Calculated properties

compound & space group & theory & remark & result \\
\hline
tetragonal BaPb$_{3}$O$_{4}$ & I4mm, tetragonal & GGA-PBEsol & doubtful: it relaxed to a cell whose proportions differ from the given one's by over 8% & direction-averaged hole mass m$_{h}$ (harmonic mean) 2.233 mₑ; elastic constant C$_{11}$ 115.8 GPa; elastic constant C$_{12}$ 6.15 GPa; elastic constant C$_{13}$ 20.98 GPa; elastic constant C$_{33}$ 15.31 GPa \\
monoclinic SrPb$_{2}$Br$_{5}$Cl & Cm, monoclinic & PBEsol+D3(BJ) & doubtful & direction-averaged hole mass m$_{h}$ (harmonic mean) 2.694 mₑ \\
triclinic Zn$_{5}$CdS$_{2}$Se$_{4}$ & P1, triclinic & TASK & - & direction-averaged hole mass m$_{h}$ (harmonic mean) 0.378 mₑ \\
LiGaSe2 & P-4m2 & rSCAN & doubtful & direction-averaged hole mass m$_{h}$ (harmonic mean) 0.518 mₑ \\
hexagonal Fr$_{6}$S$_{2}$IBr & P$\bar{6}$m2, hexagonal & r²SCAN+D4 & doubtful & direction-averaged hole mass m$_{h}$ (harmonic mean) 4.913 mₑ \\
orthorhombic Ba$_{3}$CaTe$_{4}$ & Cmmm, orthorhombic & optB88-vdW & - & direction-averaged hole mass m$_{h}$ (harmonic mean) 0.357 mₑ; G$_{Hill}$ 19.02 GPa; polycrystalline Young's modulus (Hill) 47.68 GPa; Voigt-Reuss-Hill Poisson ratio ν$_{VRH}$ 0.254; v$_{L}$ (polycrystal) 3.432 km/s \\
orthorhombic Na$_{3}$Ba$_{2}$CaP$_{2}$Bi & Amm2, orthorhombic & GGA-PBEsol & - & direction-averaged hole mass m$_{h}$ (harmonic mean) 0.296 mₑ; G$_{Hill}$ 23.97 GPa; polycrystalline Young's modulus (Hill) 58.36 GPa; Voigt-Reuss-Hill Poisson ratio ν$_{VRH}$ 0.217; v$_{L}$ (polycrystal) 3.927 km/s \\
monoclinic H$_{2}$HgF$_{4}$ & C2/m, monoclinic & optB88-vdW & doubtful & direction-averaged hole mass m$_{h}$ (harmonic mean) 3.785 mₑ \\
Mg2SnGeAs2P2 & C2 & LDA & - & direction-averaged hole mass m$_{h}$ (harmonic mean) 0.209 mₑ \\
orthorhombic KLi$_{2}$SbSe$_{2}$S$_{2}$ & Fmm2, orthorhombic & r²SCAN & - & direction-averaged hole mass m$_{h}$ (harmonic mean) 1.497 mₑ; highest phonon frequency at q = 0 for the cell used in the calculation 376.1 1/cm; energy relative to the composition-weighted average of KLi$_{2}$SbSe$_{4}$ and KLi$_{2}$SbS$_{4}$ in their I$\bar{4}$2m forms 5.487 meV per atom \\
monoclinic In$_{2}$ScAsS$_{3}$ & Cm, monoclinic & r²SCAN & doubtful & direction-averaged hole mass m$_{h}$ (harmonic mean) 0.480 mₑ \\
trigonal SrAg$_{2}$Se$_{2}$ & P$\bar{3}$m1, trigonal & MS1 & - & direction-averaged hole mass m$_{h}$ (harmonic mean) 0.283 mₑ \\
Li2CdSiSe2Te2 & Fmm2 & BLYP & doubtful & direction-averaged hole mass m$_{h}$ (harmonic mean) 0.812 mₑ \\
tetragonal Rb$_{3}$CdH$_{5}$ & I4/mcm, tetragonal & r²SCAN+D4 & - & direction-averaged hole mass m$_{h}$ (harmonic mean) 1.202 mₑ \\
monoclinic Al$_{2}$InGaTe$_{2}$SeS & Cm, monoclinic & HSE06+D3(BJ) & - & direction-averaged hole mass m$_{h}$ (harmonic mean) 0.380 mₑ; G$_{Hill}$ 17.09 GPa; polycrystalline Young's modulus (Hill) 43.28 GPa; highest phonon frequency at q = 0 for the cell used in the calculation 394.8 1/cm; energy relative to the composition-weighted average of In$_{3}$GaTe$_{2}$SeS and Al$_{3}$GaTe$_{2}$SeS in their Cm forms -5.694 meV per atom; Voigt-Reuss-Hill Poisson ratio ν$_{VRH}$ 0.267 \\
monoclinic NaLuAs$_{2}$O$_{7}$ & C2, monoclinic & WC & doubtful & direction-averaged hole mass m$_{h}$ (harmonic mean) 3.760 mₑ \\
tetragonal Cs$_{2}$MgI$_{4}$ & I4/mmm, tetragonal & AK13 & doubtful & direction-averaged hole mass m$_{h}$ (harmonic mean) 1.295 mₑ \\
cubic RbBaP & F$\bar{4}$3m, cubic & GGA-PBEsol & doubtful & direction-averaged hole mass m$_{h}$ (harmonic mean) 1.122 mₑ \\
Rb4SeSO6 & P3m1 & r²SCAN+D3(BJ) & doubtful & direction-averaged hole mass m$_{h}$ (harmonic mean) 4.932 mₑ \\
orthorhombic Ca$_{2}$SiO$_{4}$ & Fddd, orthorhombic & r²SCAN+D4 & doubtful & direction-averaged hole mass m$_{h}$ (harmonic mean) 1.643 mₑ \\
AuAg$_3$Te$_2$ & R32 & r²SCAN & - & direction-averaged hole mass m$_{h}$ (harmonic mean) 0.794 mₑ \\
orthorhombic SnPbSi$_{2}$O$_{8}$ & Cmmm, orthorhombic & r²SCAN & - & direction-averaged hole mass m$_{h}$ (harmonic mean) 1.470 mₑ; G$_{Hill}$ 116.9 GPa; polycrystalline Young's modulus (Hill) 301.5 GPa; Voigt-Reuss-Hill Poisson ratio ν$_{VRH}$ 0.289; v$_{L}$ (polycrystal) 7.589 km/s \\
cubic K$_{2}$MgZnF$_{6}$ & Fm$\bar{3}$m, cubic & r²SCAN & doubtful & direction-averaged hole mass m$_{h}$ (harmonic mean) 4.832 mₑ \\
Pb7SnTe8 & P4/mmm & GGA-PBEsol & doubtful: the gap is so narrow that the bands may be inverted & direction-averaged hole mass m$_{h}$ (harmonic mean) 0.064 mₑ \\
tetragonal BaLi$_{2}$Se$_{2}$ & I4/mmm, tetragonal & MVS & - & direction-averaged hole mass m$_{h}$ (harmonic mean) 0.704 mₑ \\
In4GaP5 & R3m & r²SCAN & - & direction-averaged hole mass m$_{h}$ (harmonic mean) 0.181 mₑ \\
tetragonal In$_{2}$Al$_{2}$PSb$_{3}$ & P$\bar{4}$m2, tetragonal & GGA-PBEsol & - & direction-averaged hole mass m$_{h}$ (harmonic mean) 0.102 mₑ; G$_{Hill}$ 26.98 GPa; polycrystalline Young's modulus (Hill) 69.25 GPa; elastic constant C$_{11}$ 95.16 GPa; elastic constant C$_{12}$ 23.75 GPa \\
monoclinic LaBiO$_{2}$S & P2$_{1}$/m, monoclinic & r²SCAN+D4 & - & direction-averaged hole mass m$_{h}$ (harmonic mean) 1.311 mₑ; highest phonon frequency at q = 0 for the cell used in the calculation 460.5 1/cm \\
tetragonal Sn$_{2}$PbSSeTe & I4mm, tetragonal & GAM & - & direction-averaged hole mass m$_{h}$ (harmonic mean) 0.283 mₑ \\
rhombohedral Y$_{3}$AlAs$_{4}$ & R3m, rhombohedral & r²SCAN & - & direction-averaged hole mass m$_{h}$ (harmonic mean) 1.563 mₑ \\
tetragonal Mg$_{3}$Zn$_{2}$Se$_{5}$ & I$\bar{4}$m2, tetragonal & HLE17 & - & direction-averaged hole mass m$_{h}$ (harmonic mean) 0.656 mₑ \\
tetragonal ScPbO$_{2}$Cl & I4mm, tetragonal & r²SCAN & - & direction-averaged hole mass m$_{h}$ (harmonic mean) 1.337 mₑ \\